DFT results

1. Mg2Rh5B3 (magnesium rhodium boride) (P4/mbm, #127): r²SCAN formation energy from the elements -0.56 eV/atom